Computed values

According to HSE06, the (11-20) surface plane of trigonal PdAg₅Sn₂ (space group P3m1, no. 156) (4.6 Å film) has a work function Φ of 4.3 eV.

According to HSE06, the (10-11) surface plane of rhombohedral La₆Al₇ (space group R-3m, no. 166) (9.9 Å film) (remark: doubtful: it includes the strain energy of another functional's geometry) has a surface energy per unit area of 1.0 J m-2.

At the BEEF-vdW level, a neutral vanadium vacancy in hexagonal Ta₄VN₅ (space group P-6m2, no. 187) (40-atom cell, from the pure elements) (remark: doubtful: it includes the strain energy of another functional's geometry) shows an energy of formation of 3.6 eV.

At the HSE06 level, the (001) surface of Ti2MoC3 (space group Pnma) (4.6 Å film) (remark: doubtful: it includes the strain energy of another functional's geometry) shows a surface energy per unit area of 3.7 J m-2.

According to WC, the (100) surface plane of orthorhombic Ta₂NbWRu₂ (space group Cmmm, no. 65) (4.4 Å film) (remark: doubtful: it includes the strain energy of another functional's geometry) has a surface energy per unit area of 2.8 J m-2.

According to r2SCAN, an Ag atom occupying a Cu lattice site in rhombohedral Sc₄PtCu₂Al (space group R-3m, no. 166) (1 in 8) has a unit-cell edge length a of 4.657 Å, a lattice constant c of 22.98 Å, an average bond length at the dopant site (14 nearest neighbors) of 3.084 Å and a volume change per atom of 0.988 %.

At the r2SCAN level, monoclinic Lu₃In₃Te₅Se (space group Cm, no. 8) (remark: doubtful) shows a CBM effective mass of 0.68 m_0.

At the CAM-B3LYP level, a Li atom occupying a Ta lattice site in trirutile Ta₂VO₆ (1 in 8) (remark: not the ground state; doubtful) shows a calculated widest gap in the density of states around EF of 5.137 eV.

At the PBEsol level, an In atom occupying a Mg lattice site in tetragonal MgZnS₂ (space group P-4m2, no. 115) (1 in 8) shows a total spin moment ms of the cell of 0.926 Bohr magnetons and a maximum atom-resolved spin moment of 0.205 Bohr magnetons.

At the HSE06+D3(BJ) level, a Hf atom occupying a Mo lattice site in 2H-moly disulfide (25% Hf) shows a calculated energy gap between occupied and unoccupied states of 0.000 eV.

At the LDA level, the (101) surface plane of tetragonal RhPd₄Zn₅ (space group P4/mmm, no. 123) (11.9 Å film) (remark: doubtful: it includes the strain energy of another functional's geometry) shows a surface energy per unit area of 2.1 J m-2.

Experiment gives bulk AgF (Fm-3m) a smallest direct gap of 4.63 eV (single crystal, direct transition at zone centre). According to HSE12, the (10-10) surface of AgF (space group P63/mmc) (10.6 Å film) (remark: doubtful) has a calculated minimum direct energy gap of 1.966 eV.

According to WC, monoclinic Ti₅TaN₆ (space group C2/m, no. 12) has a mean density of states in a window of roughly ±0.4 eV centred on EF of 0.440 states/eV per atom.

At the WC level, TaMoCN (space group P-3m1) shows a mean density of states in a window of roughly ±0.4 eV centred on EF of 0.299 states/eV per atom.

At the B3LYP level, tetragonal Cs₄BaSrCd₂As₄ (space group I-42m, no. 121) shows a calculated electronic band gap of 1.3 eV.

At the PBEsol+SOC level, a Cl atom occupying a Te lattice site (site 2 of 2) in hexagonal ScTe (scandium monotelluride) (space group P6₃/mmc, no. 194) (1 in 16) shows an energy of substitution of 0.5 eV.